DFT results

crystal	space group	method	hydrostatic bulk modulus [GPa]
ZrCo<sub>4</sub>In	F-43m, no. 216	r²SCAN	142
nickel subsulfide (Ni<sub>3</sub>S<sub>2</sub>)	Cmcm, no. 63	r²SCAN	136
Ti<sub>6</sub>IrGa<sub>5</sub>	Immm, no. 71	r²SCAN	135
SrHf4(PO4)6	R-3	r²SCAN	61.0
BiAsSe<sub>3</sub>	P2<sub>1</sub>/m, no. 11	r2SCAN+rVV10	26.1
Ti<sub>5</sub>MnFe<sub>4</sub>	P4/mmm, no. 123	r²SCAN	182
yttrium pyrogermanate (Y<sub>2</sub>Ge<sub>2</sub>O<sub>7</sub>)	C2/m, no. 12	r²SCAN	127
LaZrSn	P4/nmm	r²SCAN	64.4
Nb<sub>2</sub>V<sub>3</sub>W<sub>6</sub>	C2/m, no. 12	r²SCAN	241
Ti<sub>4</sub>MnFe<sub>3</sub>	P4/mmm, no. 123	r²SCAN	168
La<sub>4</sub>Au<sub>3</sub>Al	Pmm2, no. 25	r²SCAN	61.1
triclinic NaYP2S6	P-1, No. 2	r²SCAN	28.1
Ti3TeSe6	P-3m1	r2SCAN+rVV10	26.8
Mg<sub>2</sub>Ga<sub>2</sub>S<sub>5</sub>	P-3m1, no. 164	r2SCAN+rVV10	43.2
SrZn(AsO<sub>4</sub>)(OH)	P2<sub>1</sub>2<sub>1</sub>2<sub>1</sub>, no. 19	r²SCAN	74.3
CuGa<sub>2</sub>Se<sub>3</sub>S	P1, no. 1	r²SCAN	39.6